HfO2 (space group Pca21), Ti on Hf's site next to a vacancy of O, charge +1, spin 1/2, on the O site with 4 Hf at a mean 2.18 Å, about C1 symmetry, nucleus: Ti with 6 O at 1.91 to 2.30 Å, part of the defect and with the most spin / PBEsol on HSE06 geometries (remark: not checked against measurements; the electron may be partly the host's own) / e²qQ/h of ⁴⁷Ti -9.99 MHz
tetragonal strontium titanium trioxide, rhodium at the titanium position ($\mathrm{Rh_{Ti}}$), charge 0, spin 1/2, about C1 symmetry, nucleus: Ti with 6 O at 1.87 to 2.04 Å, 3.95 Å from the atom with the most spin / PBEsol on HSE06 geometries (remark: not checked against measurements; some of the distortion may be the host's own) / e²qQ/h of ⁴⁷Ti 3.61 MHz
wurtzite aluminium nitride, complex formed by titanium at the aluminum position and zirconium at the aluminum position ($\mathrm{Ti_{Al}}$–$\mathrm{Zr_{Al}}$), charge 0, spin 1, about Cs symmetry, nucleus: Ti with 4 N at 1.99 to 2.10 Å, part of the defect and with the most spin / HSE06 (remark: not checked against measurements; the ground state is unsure) / e²qQ/h of ⁴⁷Ti 20.7 MHz / asymmetry parameter η 0.54